With HSE06 on r2SCAN geometries, we obtain for an O atom (bonded to 1 In, 1 Ga and 2 Zn at 1.90 to 2.15 Å) in low-density amorphous InGaZnO4 (5.24 g/cm³) (pristine, quenched model 3) (remark: such values missed their lab check; a learned potential made the glass) a quadrupole coupling C_Q of ¹⁷O of 1.57 MHz. With DFT-r2SCAN, we obtain for an O atom (bonded to 1 In and 2 Ga at 1.83 to 2.17 Å) in amorphous InGaZnO_x (In/Ga/Zn molar ratio 2/2/1) (pristine, quenched model 6) (remark: such values missed their lab check; a learned potential made the glass) a quadrupole coupling C_Q of ¹⁷O of 4.80 MHz and a field-gradient asymmetry η of 0.42. Calculations on an O atom (bonded to 2 In and 1 Ga; 3.30 Å from the defect) at an O vacancy holding one H (charge +1; as H on metal; the missing O was bonded to 1 In and 3 Zn; nearest metals Zn at 1.8 Å, In at 2.1 Å, Zn at 2.3 Å, Zn at 2.5 Å and Zn at 3.6 Å) in amorphous InGaZnO_x (In/Ga/Zn molar ratio 1/1/2) with DFT-r2SCAN (remark: such values missed their lab check; a learned potential made the glass) yield a quadrupole coupling C_Q of ¹⁷O of 6.05 MHz and a field-gradient asymmetry η of 0.40. Calculations on an O atom (neighbours In at 2.07 Å (which has 5 O), In at 2.09 Å (4 O), In at 2.20 Å (6 O); 2.55 Å from the defect) at an O vacancy holding one H (charge +1; as H on metal; the missing O was bonded to 3 In; nearest metals In at 2.1 Å, In at 2.2 Å, In at 2.4 Å, In at 3.1 Å and In at 3.2 Å) in amorphous InGaZnO_x (In/Ga/Zn molar ratio 4/2/3) with HSE06 on r2SCAN geometries (remark: such values missed their lab check; a learned potential made the glass) yield a quadrupole coupling C_Q of ¹⁷O of 6.68 MHz and a field-gradient asymmetry η of 0.66. Calculations on an O atom (bonded to 1 In, 1 Ga and 1 Zn at 1.84 to 2.22 Å) in amorphous InGaZnO_x (In/Ga/Zn molar ratio 2/3/1) (pristine, quenched model 1) with HSE06 on r2SCAN geometries (remark: such values missed their lab check; a learned potential made the glass) yield a quadrupole coupling C_Q of ¹⁷O of 5.19 MHz. Calculations on an O atom (bonded to 1 In, 1 Ga and 1 Zn; 3.58 Å from the defect) at interstitial H (charge -1; as a hydroxyl; nearest metals Zn at 2.4 Å, Ga at 2.5 Å, Zn at 2.6 Å, Ga at 2.7 Å and Zn at 2.7 Å) in amorphous InGaZnO_x (In/Ga/Zn molar ratio 1/2/1) with LAK on r2SCAN geometries (remark: such values missed their lab check; a learned potential made the glass; it may ionize in a larger cell; metals trap two of the electrons, and in HSE06 such forms are almost never as stable as charge +1) yield a quadrupole coupling C_Q of ¹⁷O of 5.60 MHz. With HSE06 on r2SCAN geometries, we obtain for an O atom (bonded to 3 In and 1 Ga; 2.88 Å from the defect) at an O vacancy (charge +2; the missing O was bonded to 2 In and 2 Ga; nearest metals In at 2.2 Å, Ga at 2.2 Å, Ga at 2.3 Å, In at 2.4 Å and In at 3.0 Å) in amorphous InGaZnO_x (In/Ga/Zn molar ratio 3/2/1) (remark: such values missed their lab check; a learned potential made the glass; includes a lasting rearrangement of the glass) a quadrupole coupling C_Q of ¹⁷O of 2.26 MHz. Calculations on an O atom (bonded to 1 In and 2 Ga at 1.82 to 2.19 Å) in amorphous In-Ga oxide (In:Ga = 1:1) (defect-free, quenched sample 2) with r2SCAN with semicore states (remark: such values missed their lab check; a learned potential made the glass) yield a quadrupole coupling C_Q of ¹⁷O of 4.94 MHz.